{"formula": "otherwise H-saturated 3C-SiC(001)-2×1 slab", "case": "reaction H(g) + Cl* → HCl(g) (abstraction by a radical) at a surface Si atom, a neighbouring Si bears H, 1.52 nm² cell", "xc": "r²SCAN+rVV10", "transition-state interatomic distance of the H–Cl bond made in the reaction [Å]": 1.58, "d(Si–Cl) at the TS (bond cleaved) [Å]": 2.31, "lower-bound estimate of the transition structure's imaginary frequency [cm-1]": 505}
{"formula": "amorphous SiO2 with 4.1 OH per nm²", "case": "reaction O-H* + O-PCl2* → (O)2PCl* + HCl (later ligand exchange; following O-H* + PCl3 → O-PCl2* + HCl; the grafted P is bonded to one O of the surface), 1.45 nm² cell", "xc": "r²SCAN+rVV10", "remark": "one patch of a glass that a learned potential made", "transition-state interatomic distance of the H–Cl bond made in the reaction [Å]": 2.27, "transition-state interatomic distance of the P–O bond made in the reaction [Å]": 2.21, "transition-state interatomic distance of the H–O bond made in the reaction [Å]": 1.63, "R(O-H) in the transition-state geometry, shorter of the two bonds broken [Å]": 0.98, "R(O-H) in the transition-state geometry, longer of the two bonds broken [Å]": 1.00, "d(P–Cl) at the TS (bond cleaved) [Å]": 2.50}